| formula | symmetry | theory | volume [Å³/atom] |
|---|---|---|---|
| Y2CrN4 | P21/m, no. 11 | r²SCAN | 13 |